Calculations on Ti5Si4 (201) (#92) with PBEsol yield a vacuum work function of 4.22 eV.

Calculations on Ba3W2O9 (R-3c) with HSE06 yield a calculated lowest direct bandgap of 5.07 eV and a calculated band gap including spin-orbit coupling of 4.97 eV.

Calculations on AgMgF3 (01-12) (#167) with r²SCAN yield a surface energy per unit area of 0.64 J m⁻².

With the study of doping limits (r2SCAN+rVV10, against HSE06's band edges), we obtain for Ba2YGaTe5 (Cmc21) an n-type doping limit (E_CBM − E_F) of -0.45 eV, an E_F − E_V at the p-type doping limit of 0.05 eV and a minimum of the electron and hole doping limits of -0.45 eV.

With HSE06 with spin-orbit coupling, we obtain for Ag2HgGeTeS3 (Cm) a calculated band gap of 0.80 eV.

With r2SCAN+rVV10, we obtain for AgZnGaTe3 (#8) a ΔE_f of -0.36 eV/atom.

Calculations on CaIrO3-type MgSiO3 with a search for hops corrected in HSE06 (with a learned potential, which alone relaxed some or all structures) yield a HSE06 hydrogen interstitial migration energy for three-dimensional diffusion of 1.192 eV.

With r2SCAN+U+rVV10, we obtain for Ti5Sn5O14 (#1) a ΔE_f of -2.36 eV/atom.

Calculations on Nb2GaC MAX phase (10-10) with r²SCAN yield a meta-GGA (r2SCAN) adsorption energy for *F of -1.875 eV.

Calculations on Ca3Ga2Sn3O12 (I41/acd) with a learned potential, on slabs that it relaxed and DFT didn't yield a Wulff-averaged surface energy from slabs optimized by a machine learning interatomic potential without DFT relaxation of 1.65 J m⁻², a Wulff area fraction of the main facet family from slabs relaxed with a machine-learning potential but not with DFT of 28 %, a flatness of the Wulff construction from slabs optimized with a machine-learned interatomic potential and not with DFT of 1, an elongation of the Wulff construction from slabs optimized with a machine learning interatomic potential but not with DFT of 1.037 and a sphericity of the equilibrium crystal shape from slabs relaxed with a machine-learning potential rather than DFT of 0.96.

With a search for surface states (r2SCAN), we obtain for Ag2HgSnSeS3 (#1) (remark: a learned potential puts a cut that couldn't be used 0.12 J/m² lower; a narrow gap among heavy atoms, without spin-orbit coupling) a calculated total extent of surface states into the band gap of 0.09 eV, a calculated extension of filled surface states into the gap from the valence band edge of 0.09 eV and a calculated band gap narrowing due to unoccupied surface states of 0.00 eV.

Calculations on GeV3O9 (010) (#9) with r2SCAN+U yield an energy of adsorption of NH3 at a metal or metalloid ion site of -2.17 eV.

With HSE06, we obtain for Ca6Si2O (#14) a calculated lowest direct bandgap of 1.20 eV.

Calculations on Bi2GeSe4 (R3m) (start: r²SCAN) with G0W0 from r2SCAN yield a smallest vertical quasi-particle gap at the G₀W₀ level with an r²SCAN reference of 0.47 eV and a direct QP gap minus fundamental QP gap (G_0W_0 from r2SCAN) of 0.03 eV.

Calculations on Pr2Ti3O8Cl2 (#60) with r²SCAN yield a ρ_calc of 4.74 g cm⁻³ and an E_hull (compound itself excluded from the hull) of -10 meV atom⁻¹.

Calculations on VPd (#123) with PBEsol yield a cell volume per atom of 13.6 Å^3/atom.